DFT results

Calculations on a Mn substitutional on Ni (Mn_{Ni}) (site 1 of 2) in RhNi3Al4 (P4/mmm) (1 in 12) with N12 yield a substitution energy of 0.8 eV.
With PET-OMat-S (machine-learned potential), we obtain for Ag substituting for Mn in Mn3Al10 (P63/mmc) (1 in 6) a substitution energy of 1.5 eV.
Calculations on an Al substitutional on Si (Al_{Si}) (site 2 of 2) in ordered Sn1.5Si1.5N4 (C2) (1 in 6) with DFT-HSE06 (remark: doubtful: it includes the strain energy of another functional's geometry) yield a substitution energy of 0.9 eV.
With DFT-r2SCAN, we obtain for a Pb substitutional on Ag (Pb_{Ag}) in Ag2GeS3 (Cm) (1 in 12) a substitution energy of 0.4 eV.
With DFT-r2SCAN, we obtain for an Ag substitutional on Rh (Ag_{Rh}) (next to 3 Ir and 9 Rh) in IrRh4 (R-3m) (1 in 28) a substitution energy of 1.2 eV.
Calculations on a Mg substitutional on Pd (Mg_{Pd}) in TaPd (P4/nmm) (1 in 16) with SCAN+rVV10 (remark: doubtful: it includes the strain energy of another functional's geometry) yield a substitution energy of 1.4 eV.
Calculations on a Ca substitutional on Rb (Ca_{Rb}) in CsRbOsO4 (I-4) (1 in 4) with DFT-r2SCAN yield a substitution energy of -1.5 eV.
Calculations on a Cu substitutional on Ag (Cu_{Ag}) (site 2 of 2) in AgAl5 (P3m1) (1 in 8) with r²SCAN+D4 (remark: doubtful: it includes the strain energy of another functional's geometry) yield a substitution energy of -0.1 eV.
Calculations on a Bi substitutional on Pb (Bi_{Pb}) (next to 5 S and 1 Se) in ordered PbS0.75Se0.25 (Cmmm) (1 in 16) with DFT (LDA) (remark: doubtful: it includes the strain energy of another functional's geometry) yield a substitution energy of 0.7 eV.
With MS-PBEl, we obtain for a Bi substitutional on Cd (Bi_{Cd}) (site 3 of 4) in Cd4Zn2Se3Te3 (P3m1) (1 in 12) (remark: doubtful: it includes the strain energy of another functional's geometry) a substitution energy of 2.1 eV.
With r²SCAN+rVV10, we obtain for a Co substitutional on Fe (Co_{Fe}) in Ca2LaFeO6 (R-3) (1 in 4) (remark: not the ground state) a substitution energy of 1.9 eV.
With PET-OMAD-S (machine-learned potential), we obtain for Hg substituting for Tl (site 1 of 2) in RbTlBr3 (R-3) (1 in 6) a substitution energy of 0.6 eV.
Calculations on Al substituting for Fe in MnFeGe (Pmmn) (1 in 8) with r²SCAN+rVV10 (remark: doubtful: it includes the strain energy of another functional's geometry) yield a substitution energy of 0.7 eV.
With DFT-r2SCAN, we obtain for a La substitutional on Ba (La_{Ba}) in Ba2Ag3Sn5 (C222) (1 in 6) a substitution energy of 0.5 eV.
With MS0, we obtain for a Zn substitutional on Li (Zn_{Li}) (6-fold site) in Li2MgCoF6 (R3) (1 in 8) (remark: doubtful: it includes the strain energy of another functional's geometry) a substitution energy of 4.6 eV.
Calculations on a Ga substitutional on Si (Ga_{Si}) (6-fold site) in BaAu6Si8 (R-3) (1 in 16) with DFT-HSE06 yield a substitution energy of 0.2 eV.
Calculations on Sn substituting for Mg in MgAl2O4 spinel (Fd-3m) (1 in 8) with r²SCAN+D3(BJ) (remark: doubtful: it includes the strain energy of another functional's geometry) yield a substitution energy of 6.8 eV.
With DFT-PBEsol, we obtain for Al substituting for Mg in MgTiGa2 (P4/mmm) (1 in 8) (remark: doubtful) a substitution energy of -0.2 eV.
Calculations on a Cd substitutional on Hg (Cd_{Hg}) in Ag2HgSnSe2Te2 (Fmm2) (1 in 4) with DFT-HSE06 yield a substitution energy of -0.7 eV.
With DFT-r2SCAN, we obtain for Sc substituting for Ca in BaCaLa2Rh (P2/m) (1 in 6) a substitution energy of 0.3 eV.
With DFT-PBEsol, we obtain for a Li substitutional on Mn (Li_{Mn}) in CsCl-type NiMn (1 in 16) a substitution energy of -0.3 eV.
With SevenNet-l3i5 (machine-learned potential), we obtain for a Zr substitutional on Nb (Zr_{Nb}) in Hf2NbSb (P4/mmm) (1 in 8) a substitution energy of -0.4 eV.
Calculations on an O substitutional on N (O_{N}) in Sc3GeN2 (P63/mmc) (1 in 12) with SCAN+rVV10 (remark: doubtful: it includes the strain energy of another functional's geometry) yield a substitution energy of -2.2 eV.
With vdW-DF3-opt1, we obtain for a Hg substitutional on Au (Hg_{Au}) in ZrAuGe2 (C2/m) (1 in 8) (remark: doubtful: it includes the strain energy of another functional's geometry) a substitution energy of 0.5 eV.